Simulation summary

- monoclinic BiIn3S6 [P21/m, no. 11]: AMSET without the carriers' screening of phonons (r2SCAN's bands fitted to HSE06's, with spin-orbit coupling) relative contribution of polar optical phonons to electron scattering in the pure crystal at 600 K 97 %, n-type power factor anisotropy at 600 K (AMSET, best-axis peak over worst-axis value at the same doping) 14.8, maximum n-type power factor along the best axis at 600 K (AMSET) 6.5 μW/(cm K²), electron conductivity σ_n at 600 K (10¹⁹ electrons/cm³, AMSET) 5 S/cm, AMSET-calculated mobility at 600 K for an electron concentration of 10¹⁹ cm⁻³ 3 cm²/Vs
- orthorhombic Ba5In4S7Te4 [Imm2, no. 44]: AMSET without the carriers' screening of phonons (r2SCAN's bands fitted to HSE06's, with spin-orbit coupling) relative contribution of polar optical phonons to electron scattering in the pure crystal at 600 K 97 %, n-type power factor anisotropy at 600 K (AMSET, best-axis peak over worst-axis value at the same doping) 126.8, maximum n-type power factor along the best axis at 600 K (AMSET) 6.0 μW/(cm K²), electron conductivity σ_n at 600 K (10¹⁹ electrons/cm³, AMSET) 43 S/cm, AMSET-calculated mobility at 600 K for an electron concentration of 10¹⁹ cm⁻³ 27 cm²/Vs
- tetragonal Ca3Se4Sn [P4/mmm, no. 123]: AMSET without the carriers' screening of phonons (r2SCAN's bands fitted to HSE06's, with spin-orbit coupling) relative contribution of polar optical phonons to electron scattering in the pure crystal at 600 K 97 %, n-type power factor anisotropy at 600 K (AMSET, best-axis peak over worst-axis value at the same doping) 318.8, maximum n-type power factor along the best axis at 600 K (AMSET) 9.2 μW/(cm K²), electron conductivity σ_n at 600 K (10¹⁹ electrons/cm³, AMSET) 69 S/cm, AMSET-calculated mobility at 600 K for an electron concentration of 10¹⁹ cm⁻³ 43 cm²/Vs
- stannite-type CuGaSe4Zn2: AMSET without the carriers' screening of phonons (r2SCAN's bands fitted to HSE06's, with spin-orbit coupling) relative contribution of polar optical phonons to electron scattering in the pure crystal at 600 K 95 %, n-type power factor anisotropy at 600 K (AMSET, best-axis peak over worst-axis value at the same doping) 1.0, maximum n-type power factor along the best axis at 600 K (AMSET) 5.7 μW/(cm K²), electron conductivity σ_n at 600 K (10¹⁹ electrons/cm³, AMSET) 253 S/cm, AMSET-calculated mobility at 600 K for an electron concentration of 10¹⁹ cm⁻³ 158 cm²/Vs
- tetragonal SiTe4Zn2 [I-42m, no. 121]: AMSET without the carriers' screening of phonons (r2SCAN's bands fitted to HSE06's, with spin-orbit coupling) relative contribution of polar optical phonons to electron scattering in the pure crystal at 600 K 99 %, n-type power factor anisotropy at 600 K (AMSET, best-axis peak over worst-axis value at the same doping) 1.2, maximum n-type power factor along the best axis at 600 K (AMSET) 7.5 μW/(cm K²), electron conductivity σ_n at 600 K (10¹⁹ electrons/cm³, AMSET) 34 S/cm, AMSET-calculated mobility at 600 K for an electron concentration of 10¹⁹ cm⁻³ 21 cm²/Vs
- zinc blende gallium(III) phosphide: AMSET without the carriers' screening of phonons (r2SCAN's bands fitted to HSE06's, with spin-orbit coupling) relative contribution of polar optical phonons to electron scattering in the pure crystal at 600 K 75 %, n-type power factor anisotropy at 600 K (AMSET, best-axis peak over worst-axis value at the same doping) 1.0, maximum n-type power factor along the best axis at 600 K (AMSET) 59.4 μW/(cm K²), electron conductivity σ_n at 600 K (10¹⁹ electrons/cm³, AMSET) 114 S/cm, AMSET-calculated mobility at 600 K for an electron concentration of 10¹⁹ cm⁻³ 71 cm²/Vs
- Ag2HgGeS4 [Pc]: AMSET without the carriers' screening of phonons (r2SCAN's bands fitted to HSE06's, with spin-orbit coupling) relative contribution of polar optical phonons to electron scattering in the pure crystal at 600 K 96 %, n-type power factor anisotropy at 600 K (AMSET, best-axis peak over worst-axis value at the same doping) 1.2, maximum n-type power factor along the best axis at 600 K (AMSET) 3.5 μW/(cm K²), electron conductivity σ_n at 600 K (10¹⁹ electrons/cm³, AMSET) 96 S/cm, AMSET-calculated mobility at 600 K for an electron concentration of 10¹⁹ cm⁻³ 60 cm²/Vs
- hexagonal ZnS (zinc(II) sulfide) [P6222, no. 180]: AMSET without the carriers' screening of phonons (r2SCAN's bands fitted to HSE06's, with spin-orbit coupling) relative contribution of polar optical phonons to electron scattering in the pure crystal at 600 K 97 %, n-type power factor anisotropy at 600 K (AMSET, best-axis peak over worst-axis value at the same doping) 1.0, maximum n-type power factor along the best axis at 600 K (AMSET) 3.6 μW/(cm K²), electron conductivity σ_n at 600 K (10¹⁹ electrons/cm³, AMSET) 101 S/cm, AMSET-calculated mobility at 600 K for an electron concentration of 10¹⁹ cm⁻³ 63 cm²/Vs
- rhombohedral ZnInGaO4 (IGZO) [R3m, no. 160]: AMSET without the carriers' screening of phonons (r2SCAN's bands fitted to HSE06's, with spin-orbit coupling) relative contribution of polar optical phonons to electron scattering in the pure crystal at 600 K 97 %, n-type power factor anisotropy at 600 K (AMSET, best-axis peak over worst-axis value at the same doping) 1.0, maximum n-type power factor along the best axis at 600 K (AMSET) 2.2 μW/(cm K²), electron conductivity σ_n at 600 K (10¹⁹ electrons/cm³, AMSET) 54 S/cm, AMSET-calculated mobility at 600 K for an electron concentration of 10¹⁹ cm⁻³ 34 cm²/Vs
- BaCaSn [Pnma]: AMSET without the carriers' screening of phonons (r2SCAN's bands fitted to HSE06's, with spin-orbit coupling) relative contribution of polar optical phonons to electron scattering in the pure crystal at 600 K 95 %, n-type power factor anisotropy at 600 K (AMSET, best-axis peak over worst-axis value at the same doping) 5.0, maximum n-type power factor along the best axis at 600 K (AMSET) 13.5 μW/(cm K²), electron conductivity σ_n at 600 K (10¹⁹ electrons/cm³, AMSET) 73 S/cm, AMSET-calculated mobility at 600 K for an electron concentration of 10¹⁹ cm⁻³ 46 cm²/Vs
- scheelite SrWO4 [I41/a]: AMSET without the carriers' screening of phonons (r2SCAN's bands fitted to HSE06's, with spin-orbit coupling) relative contribution of polar optical phonons to electron scattering in the pure crystal at 600 K 98 %, n-type power factor anisotropy at 600 K (AMSET, best-axis peak over worst-axis value at the same doping) 3.5, maximum n-type power factor along the best axis at 600 K (AMSET) 2.1 μW/(cm K²), electron conductivity σ_n at 600 K (10¹⁹ electrons/cm³, AMSET) 1 S/cm, AMSET-calculated mobility at 600 K for an electron concentration of 10¹⁹ cm⁻³ 0.0 cm²/Vs
- arsenopyrite-type AsFeTe: AMSET without the carriers' screening of phonons (r2SCAN's bands fitted to HSE06's, with spin-orbit coupling) relative contribution of polar optical phonons to electron scattering in the pure crystal at 600 K 80 %, n-type power factor anisotropy at 600 K (AMSET, best-axis peak over worst-axis value at the same doping) 4.4, maximum n-type power factor along the best axis at 600 K (AMSET) 141.8 μW/(cm K²), electron conductivity σ_n at 600 K (10¹⁹ electrons/cm³, AMSET) 22 S/cm, AMSET-calculated mobility at 600 K for an electron concentration of 10¹⁹ cm⁻³ 14 cm²/Vs
- CoSbS [P213]: AMSET without the carriers' screening of phonons (r2SCAN's bands fitted to HSE06's, with spin-orbit coupling) relative contribution of polar optical phonons to electron scattering in the pure crystal at 600 K 93 %, n-type power factor anisotropy at 600 K (AMSET, best-axis peak over worst-axis value at the same doping) 1.0, maximum n-type power factor along the best axis at 600 K (AMSET) 80.2 μW/(cm K²), electron conductivity σ_n at 600 K (10¹⁹ electrons/cm³, AMSET) 28 S/cm, AMSET-calculated mobility at 600 K for an electron concentration of 10¹⁹ cm⁻³ 18 cm²/Vs
- spinel zinc indate: AMSET without the carriers' screening of phonons (r2SCAN's bands fitted to HSE06's, with spin-orbit coupling) relative contribution of polar optical phonons to electron scattering in the pure crystal at 600 K 99 %, n-type power factor anisotropy at 600 K (AMSET, best-axis peak over worst-axis value at the same doping) 1.0, maximum n-type power factor along the best axis at 600 K (AMSET) 2.3 μW/(cm K²), electron conductivity σ_n at 600 K (10¹⁹ electrons/cm³, AMSET) 59 S/cm, AMSET-calculated mobility at 600 K for an electron concentration of 10¹⁹ cm⁻³ 37 cm²/Vs
- tetragonal CuGaSe4Si [I-4, no. 82]: AMSET without the carriers' screening of phonons (r2SCAN's bands fitted to HSE06's, with spin-orbit coupling) relative contribution of polar optical phonons to electron scattering in the pure crystal at 600 K 92 %, n-type power factor anisotropy at 600 K (AMSET, best-axis peak over worst-axis value at the same doping) 1.6, maximum n-type power factor along the best axis at 600 K (AMSET) 9.3 μW/(cm K²), electron conductivity σ_n at 600 K (10¹⁹ electrons/cm³, AMSET) 116 S/cm, AMSET-calculated mobility at 600 K for an electron concentration of 10¹⁹ cm⁻³ 72 cm²/Vs
- KYTe2 [R-3m]: AMSET without the carriers' screening of phonons (r2SCAN's bands fitted to HSE06's, with spin-orbit coupling) relative contribution of polar optical phonons to electron scattering in the pure crystal at 600 K 97 %, n-type power factor anisotropy at 600 K (AMSET, best-axis peak over worst-axis value at the same doping) 3.3, maximum n-type power factor along the best axis at 600 K (AMSET) 14.0 μW/(cm K²), electron conductivity σ_n at 600 K (10¹⁹ electrons/cm³, AMSET) 18 S/cm, AMSET-calculated mobility at 600 K for an electron concentration of 10¹⁹ cm⁻³ 11 cm²/Vs
- rhombohedral InNaSe2 [R-3m, no. 166]: AMSET without the carriers' screening of phonons (r2SCAN's bands fitted to HSE06's, with spin-orbit coupling) relative contribution of polar optical phonons to electron scattering in the pure crystal at 600 K 96 %, n-type power factor anisotropy at 600 K (AMSET, best-axis peak over worst-axis value at the same doping) 1.7, maximum n-type power factor along the best axis at 600 K (AMSET) 11.0 μW/(cm K²), electron conductivity σ_n at 600 K (10¹⁹ electrons/cm³, AMSET) 32 S/cm, AMSET-calculated mobility at 600 K for an electron concentration of 10¹⁹ cm⁻³ 20 cm²/Vs
- CuNiSbS3 [P212121]: AMSET without the carriers' screening of phonons (r2SCAN's bands fitted to HSE06's, with spin-orbit coupling) relative contribution of polar optical phonons to electron scattering in the pure crystal at 600 K 89 %, n-type power factor anisotropy at 600 K (AMSET, best-axis peak over worst-axis value at the same doping) 2.1, maximum n-type power factor along the best axis at 600 K (AMSET) 36.5 μW/(cm K²), electron conductivity σ_n at 600 K (10¹⁹ electrons/cm³, AMSET) 10 S/cm, AMSET-calculated mobility at 600 K for an electron concentration of 10¹⁹ cm⁻³ 6 cm²/Vs
- LaY3Se6 [P21/m]: AMSET without the carriers' screening of phonons (r2SCAN's bands fitted to HSE06's, with spin-orbit coupling) relative contribution of polar optical phonons to electron scattering in the pure crystal at 600 K 98 %, n-type power factor anisotropy at 600 K (AMSET, best-axis peak over worst-axis value at the same doping) 11.9, maximum n-type power factor along the best axis at 600 K (AMSET) 7.1 μW/(cm K²), electron conductivity σ_n at 600 K (10¹⁹ electrons/cm³, AMSET) 14 S/cm, AMSET-calculated mobility at 600 K for an electron concentration of 10¹⁹ cm⁻³ 9 cm²/Vs
- stannite CuInS4Zn2 [I-42m, no. 121]: AMSET without the carriers' screening of phonons (r2SCAN's bands fitted to HSE06's, with spin-orbit coupling) relative contribution of polar optical phonons to electron scattering in the pure crystal at 600 K 96 %, n-type power factor anisotropy at 600 K (AMSET, best-axis peak over worst-axis value at the same doping) 1.1, maximum n-type power factor along the best axis at 600 K (AMSET) 4.7 μW/(cm K²), electron conductivity σ_n at 600 K (10¹⁹ electrons/cm³, AMSET) 125 S/cm, AMSET-calculated mobility at 600 K for an electron concentration of 10¹⁹ cm⁻³ 78 cm²/Vs
- wurtzite-stannite Cu2MgSe4Si: AMSET without the carriers' screening of phonons (r2SCAN's bands fitted to HSE06's, with spin-orbit coupling) relative contribution of polar optical phonons to electron scattering in the pure crystal at 600 K 92 %, n-type power factor anisotropy at 600 K (AMSET, best-axis peak over worst-axis value at the same doping) 1.3, maximum n-type power factor along the best axis at 600 K (AMSET) 6.6 μW/(cm K²), electron conductivity σ_n at 600 K (10¹⁹ electrons/cm³, AMSET) 175 S/cm, AMSET-calculated mobility at 600 K for an electron concentration of 10¹⁹ cm⁻³ 109 cm²/Vs
- beta-NaFeO2-type lithium indium sulfide: AMSET without the carriers' screening of phonons (r2SCAN's bands fitted to HSE06's, with spin-orbit coupling) relative contribution of polar optical phonons to electron scattering in the pure crystal at 600 K 95 %, n-type power factor anisotropy at 600 K (AMSET, best-axis peak over worst-axis value at the same doping) 1.5, maximum n-type power factor along the best axis at 600 K (AMSET) 3.1 μW/(cm K²), electron conductivity σ_n at 600 K (10¹⁹ electrons/cm³, AMSET) 35 S/cm, AMSET-calculated mobility at 600 K for an electron concentration of 10¹⁹ cm⁻³ 22 cm²/Vs
- HgGa4As4Se [R3m]: AMSET without the carriers' screening of phonons (r2SCAN's bands fitted to HSE06's, with spin-orbit coupling) relative contribution of polar optical phonons to electron scattering in the pure crystal at 600 K 95 %, n-type power factor anisotropy at 600 K (AMSET, best-axis peak over worst-axis value at the same doping) 1.2, maximum n-type power factor along the best axis at 600 K (AMSET) 8.1 μW/(cm K²), electron conductivity σ_n at 600 K (10¹⁹ electrons/cm³, AMSET) 775 S/cm, AMSET-calculated mobility at 600 K for an electron concentration of 10¹⁹ cm⁻³ 484 cm²/Vs
- Li2Tl2GeTe4 [Fmm2]: AMSET without the carriers' screening of phonons (r2SCAN's bands fitted to HSE06's, with spin-orbit coupling) relative contribution of polar optical phonons to electron scattering in the pure crystal at 600 K 98 %, n-type power factor anisotropy at 600 K (AMSET, best-axis peak over worst-axis value at the same doping) 1.5, maximum n-type power factor along the best axis at 600 K (AMSET) 7.4 μW/(cm K²), electron conductivity σ_n at 600 K (10¹⁹ electrons/cm³, AMSET) 17 S/cm, AMSET-calculated mobility at 600 K for an electron concentration of 10¹⁹ cm⁻³ 11 cm²/Vs